First-principles data

Ru(PF2) on Ru(0001) was studied in rev-vdW-DF2, where its adsorbate net charge from Bader charge analysis equals -0.18 e, its adsorption-induced work function shift Δφ for a surface area of 1.02 nm² per adsorbate equals -0.03 eV and its ω_max of the adsorbate (harmonic) equals 730 1/cm.